First-principles data

## SrSnS2 [Pmn21]
HSE06 results
electron band mass: 0.21 m_e

## monoclinic Zn8Mg2Se2Te3S5 [Pm]
LDA results
electron band mass: 0.13 m_e

## rhombohedral Bi3TaLi12O16 [R3m]
SCAN results
electron band mass: 0.67 m_e

## monoclinic PoHgSe2 [C2/m], 2D form, 2 monolayers
rVV10 results
electron band mass: 0.40 m_e

## Ca4GeTe4Se [I4]
r2SCAN results
electron band mass: 0.44 m_e

## monoclinic TiBaS4 [C2/c]
HSE06 results
remark: doubtful
electron band mass: 2.15 m_e

## rhombohedral Bi2AuRb2Cs3 [R-3m]
r2SCAN results
electron band mass: 0.18 m_e

## trigonal CuSrO6I [P312]
HISS results
electron band mass: 2.45 m_e

## Zn6Te5S [P31m]
LDA results
electron band mass: 0.09 m_e

## orthorhombic CdCu2GeSe2S2 [Fmm2]
SCAN+rVV10 results
electron band mass: 0.08 m_e

## triclinic Ga4Al2P5As [P1]
r2SCAN results
electron band mass: 0.41 m_e

## InAl2P2Sb [Imm2]
mTASK results
electron band mass: 0.23 m_e